Simulation summary

Experiment gives Ag (Fm-3m) a mean surface energy of 1.13 J/m² (solid-vapor). When the (001) surface of Ag (Fm-3m) (4.1 Å film) is calculated with PBE, the surface energy γ is 0.8 J/m2.